Simulation summary

| compound | system | theory | remark | result |
|---|---|---|---|---|
| ZrSSe stacked AbC CaB on a ZrSe2 layer, its Se side down and S side up (Se-Zr-S) | bottom-up stacking notation, uppercase anions, strained into a commensurate 1×1 cell | rev-vdW-DF2 | not checked against measurements; sensitive to the choice of valence shells | interlayer sliding energy measured from the AbC AbC registry 92.49 meV per unit cell; vertical separation between the closest atomic planes of neighboring layers 3.585 Å |
| parallel-stacked bilayer CdBr2 in the AbC BcA configuration | stacking notation starts at the bottom, capitals mark anions | rev-vdW-DF2 | not checked against measurements; sensitive to the choice of valence shells | interlayer sliding energy measured from the AbC AbC registry 2.29 meV per unit cell; vertical separation between the closest atomic planes of neighboring layers 3.180 Å |
| a bilayer of PtSSe (S-Pt-Se from the bottom) on PtSe2 in AbC CaB stacking | sites lettered from the bottom, anions in capitals, strained to a common lattice | r2SCAN+rVV10 | not checked against measurements | interlayer sliding energy measured from the AbC AbC registry 118.07 meV per unit cell; vertical separation between the closest atomic planes of neighboring layers 3.726 Å; ΔV (top vacuum − bottom vacuum) 633.7 mV |